First-principles data

NbC in Fm$\bar{3}$m, No. 225, vacancy-mediated sodium diffusion, Nb-site substitutional–vacancy pair, vacancy also on the Nb site
functional: optB86b-vdW on r²SCAN geometries
remark: the same calculation in r2SCAN missed its lab check; an upper bound
Q at fixed vacancy concentration: 4.61 eV

wurtzite AlN in P6$_{3}$mc, No. 186, scandium–zirconium complex ($\mathrm{Sc_{Al}}$–$\mathrm{Zr_{Al}}$), 0 charge state, S = 1/2, symmetry close to C1
functional: DD-PBE0 on HSE06 geometries
spin population summed over all Al atoms: 0.14 electrons
spin population summed over all N atoms: 0.24 electrons
spin population summed over all Sc atoms: 0.29 electrons
spin population summed over all Zr atoms: 0.32 electrons

a-InGaZnO (In:Ga:Zn = 1:1:2), O atom (bonded to 3 In and 1 Zn; 3.14 Å from the defect) at interstitial H (charge -1; as H on metal; nearest metals Ga at 1.7 Å, Zn at 2.2 Å, In at 2.2 Å, Zn at 2.8 Å and In at 3.1 Å)
functional: r2SCAN
remark: such values missed their lab check; a learned potential made the glass; usually not the lowest form at this charge
¹⁷O quadrupolar coupling constant C_Q: 0.85 MHz
electric field gradient asymmetry parameter: 0.32

Ti_i in amorphous W$_{39}$Si$_{23}$N$_{38}$, atom relaxed after insertion at the largest voids, unweighted mean over sites
functional: r2SCAN
remark: this method missed its lab check; a learned potential made the glass; an estimate, as the glass settled further at some sites; the glass settled further at some sites; single hops understate the barrier to diffusion
saddle-point solution energy of the lowest-barrier hop vs. bulk Ti: 0.05 eV

amorphous SiO2 with 1.4 free OH per nm², etch step (*O)2SiF2 + Cl2(g) → (*O)SiClF2 + *OCl (Cl2 breaking the Si-O back bond; once the site has reacted with 1 HF), at the Si that starts bonded to F at 1.58, F at 1.58, O at 1.59 and O at 1.61 Å, whose 1.61 Å bond breaks, 1.45 nm² cell
functional: HSE06-D3(BJ)//r²SCAN+rVV10
remark: not checked against measurements; one patch of a glass that a learned potential made; one site of one small amorphous model; the surface is metastable, as it has a lower form
adsorption energy E$_{ads}$ before reaction (negative = exothermic): -0.38 eV

rutile SnO$_{2}$(110) with 9.3 H/nm² adsorbed on the clean surface, 1.29 nm² surface cell
functional: r²SCAN+rVV10
remark: a rebuilt layer, which a real surface needn't reach; from a provisional projection; sensitive to the slab's thickness
mean ICOHP for H-O pairs where the added H binds to 1 O: -9.21 eV
mean H-O bond order (ICOBI) for added H bonded to 1 O: 0.78

monoclinic HfO$_{2}$, calcium–fluorine complex ($\mathrm{Ca_{Hf}}$–$\mathrm{F_{O}}$), charge 0, spin 1/2, on the O site with 3 Hf at a mean 2.08 Å, about C1 symmetry, nucleus: O with 2 Hf at 2.04 to 2.12 Å, 1 O at 2.13 Å and 1 Ca at 2.35 Å, with the most spin
functional: PBEsol on HSE06 geometries
remark: this charge is never the stable one
isotropic hyperfine parameter a for ¹⁷O: -29.8 MHz
electron–nuclear dipolar coupling constant T for ¹⁷O (A∥ = A$_{iso}$ + 2T): -78.5 MHz
oxygen-17 quadrupole coupling constant (QCC): -8.12 MHz
integrated spin magnetization in the atom's Voronoi volume: 0.508 electrons

the reaction CH3Cl* → CH3* + Cl* on Al-terminated Ni2Al3(10-11)
functional: RPBE//rev-vdW-DF2
forward activation barrier from the adsorbed reactant: 0.23 eV
saddle-point energy with respect to the gaseous reactant: 0.20 eV

4H-SiC in P6$_{3}$mc, No. 186, fluorine–scandium complex ($\mathrm{F_{C}}$–$\mathrm{Sc_{Si}}$), 4H polytype, charge +1, spin 1/2, on the hexagonal site of C and the quasi-cubic site of Si, about Cs symmetry, nucleus: Sc with 4 C at 2.08 to 2.94 Å and 1 F at 2.12 Å, part of the defect, 3.0 Å from the atom with the most spin
functional: DD-PBE0 on HSE06 geometries
remark: not checked against measurements
nuclear quadrupole coupling constant of ⁴⁵Sc: -15.8 MHz

HCOOH* → CHOH* + O* on Rh(111) precovered with 3.0 PF$_{3}$/nm², surface cell area 1.01 nm²
functional: r²SCAN+rVV10//rev-vdW-DF2
remark: the same calculation in rev-vdW-DF2 missed its lab check on clean surfaces' barriers; the barrier may be too high, as the path starts above the reactants' lowest state; any barrier to entering the layer is left out; the slab's lower magnetic state isn't used
saddle-point energy with respect to the gaseous reactant: 0.02 eV

Ba/Ta co-substituted Pca2₁ ZrO$_{2}$ (Ba on 6.25% of cation sites, Ta on 12.5% of cation sites), zero stress, single Zr$_{26}$Ta$_{4}$Ba$_{2}$O$_{64}$ SQS cell, homogeneous polarization switching with polar and spacer layers interchanged
functional: r²SCAN+rVV10
remark: this method missed its lab check; real films switch at far lower fields
intrinsic E$_{c}$ from the steepest slope of the path (forward): 10.5 MV/cm
intrinsic E$_{c}$ from the steepest slope of the path (backward): 9.5 MV/cm

wet-etch step in which water, helped by H$_{3}$PO$_{4}$, breaks the Si-O bond of Si(OH)$_{2}$F-OH in aqueous solution, associative pathway, 3 additional explicit waters, etchant concentration 1 mol/L
functional: ωB97M-V/SMD//B3LYP-D4
remark: this method missed its lab check; in ωB97M-V/SMD it lies below a neighboring minimum, so is no barrier from that side
Gibbs energy ΔG at 25 °C of transition state 2 (2 hydrogen transfers) referenced to infinitely separated reactants: 47.8 kJ mol⁻¹

the reaction HCOOH* → HCO* + OH* on Mo(321) precovered with 5.4 I per nm², 1.11 nm² cell
functional: RPBE//rev-vdW-DF2
remark: not checked against measurements; the layer rearranges into a higher form than its reference, and a lower one may exist
reaction energy at infinite separation of the adsorbed species: -1.53 eV

clean (111) surface of copper, N atom (bonded to 2 H and Si, and to Cu of the surface) of intact adsorbed SiMe3(NH2), surface concentration Γ = 1.14 nm⁻²
functional: r²SCAN on r²SCAN+rVV10 geometries
initial-state Bader charge of N (no core hole): -1.54 e
Bader charge on N in the core-hole state, including the charge of the hole: -1.47 e
change in adsorbate Bader electron population from the ground state to the core-hole state (overestimates electron transfer): 0.44

OH/H-terminated Si(100)-(2×1) (one of each per dimer, all OH on the same side of the dimer row), N atom (in C16H41HfN4; bonded to H, 2 C and Hf) of reacted Hf(NEt2)4 (turned into C16H41HfN4 (with H from the slab, on O)), surface concentration Γ = 0.42 nm⁻²
functional: HSE06 ΔSCF on r²SCAN+rVV10 geometries
remark: not checked against measurements; the surface is metastable, as it has a lower form; other products may be lower
N 1s XPS chemical shift relative to N bonded to 2 C and Hf in gaseous TDEAH, Hf(NEt2)4: 1.60 eV

amorphous In-Zn oxide (In:Zn = 1:3), O atom (bonded to 3 Zn; to 4 Zn without the defect; 1.66 Å from the defect) at interstitial H (charge +1; as a hydroxyl; nearest metals Zn at 2.3 Å, Zn at 2.5 Å, In at 2.6 Å, In at 2.9 Å and Zn at 2.9 Å)
functional: LAK on r²SCAN geometries
remark: such values missed their lab check; a learned potential made the glass; includes a lasting rearrangement of the glass
¹⁷O quadrupolar coupling constant C_Q: 3.53 MHz

amorphous HfO2 on amorphous InGa3Zn2O8, O atom (bonded to 1 H at 0.96 Å, 1 Ga at 1.85 Å and 1 In at 2.34 Å; bonded to the added H; 3.4 Å into the amorphous InGa3Zn2O8 from the interface) at C on O's site with added H (charge +7; 2.9 Å into the amorphous InGa3Zn2O8 from the interface) in a stack
functional: HSE06 ΔSCF
remark: atoms' shifts narrowly missed their lab check; one small model of the interface; includes a wider rearrangement of the stack; an unsure alignment; atoms move off their sites
ΔE$_{B}$(O 1s) referenced to the average line position inside the a-InGa$_{3}$Zn$_{2}$O$_{8}$ layer without the defect: 2.74 eV

the aqueous oxidation of the Si-Si bond of SiH3-SiH3 (a cluster model of silicon) by H2O2, 6 further explicit waters, etchant at 1 mol/L, a second alternative to the lowest path found, multistep oxidation
functional: ωB97M-V/C-PCM//B3LYP-D4
remark: this method missed its lab check
free energy of activation ΔG$_{act}$ (25 °C, max. rise from reactants or any prior minimum): 141.2 kJ mol⁻¹

one Nb atom on free-standing monolayer 1H-MoTe2 with one Mo vacancy
functional: rev-vdW-DF2 on r²SCAN+rVV10 geometries
remark: the same calculation in r2SCAN+rVV10 missed its lab check
depth of the deepest binding site below the free-atom energy (positive if bound): 11.52 eV
E$_{TS}$ (through-sheet penetration, free atom = 0): -4.33 eV
energy at the most stable site relative to an adatom on the pristine sheet: -9.13 eV
energy relative to an adatom on the pristine sheet at the transition state for passing through: -1.93 eV

amorphous In-Ga-Zn oxide (In:Ga:Zn = 3:1:1), O atom (of those within 4 Å) whose 1s level changes most at interstitial H (charge -1)
functional: r²SCAN ΔSCF
remark: not checked against measurements; a learned potential made the glass; some sites aren't minima in HSE06; some sites include a lasting rearrangement of the glass; most sites probably have a lower form
site-to-site variation (1σ) in the O 1s core-level shift across 32 sites: 0.40 eV

the reaction Ru(Me-amd)2(CO)2* → Ru(Me-amd)2(CO)* + CO* on Ru(0001) precovered with 4.4 C2H5 per nm², 1.59 nm² cell, Me-amd: N,N'-dimethylacetamidinate
functional: RPBE//rev-vdW-DF2
remark: the layer rearranges into a higher form than its reference, and a lower one may exist; the barrier may be too high, as the path starts above the reactants' lowest state; the search may have missed a lower arrangement of the layer; the reactant is unbound in this method, so this means little
forward activation barrier from the adsorbed reactant: 0.45 eV

gas-phase ligand exchange NiH(tmeda)Cl + BH3 → NiH2(tmeda) + BH2Cl, tmeda: tetramethylethylenediamine
functional: ωB97X-D3(BJ)
remark: a ground state's spin is unsure
entropy of reaction at 298 K and 1 bar: -5.8 J/(mol K)
zero-point energy correction to the reaction enthalpy: 4.4 kJ mol⁻¹

clean (111) surface of silver, band of the antisymmetric deformation of CH3 bonded to N (mixed with the antisymmetric deformation of CH3 bonded to Si; the lower in wavenumber of 2 such; 2 modes per cell) at the reacting site after the step SiMe3(NMe2) → SiMe3* + NMe2*, cell area 1.2 nm²
functional: PBEsol
remark: such values missed their lab check in r2SCAN+rVV10; the product may have lower forms
intensity-weighted mean harmonic frequency: 1352 cm^-1

am-InGaZnO$_{4}$, O atom (bonded to 1 In, 1 Ga and 1 Zn; 2.56 Å from the defect) at an O vacancy holding one H (charge -1; as H on metal; the missing O was bonded to 2 Ga and 1 Zn; nearest metals Ga at 1.4 Å, Zn at 1.9 Å, Ga at 2.3 Å, Ga at 3.0 Å and Zn at 3.4 Å)
functional: r2SCAN
remark: such values missed their lab check; a learned potential made the glass; it may ionize in a larger cell; metals trap two of the electrons, and in HSE06 such forms are almost never as stable as charge +1
¹⁷O quadrupolar coupling constant C_Q: 5.15 MHz
electric field gradient asymmetry parameter: 0.59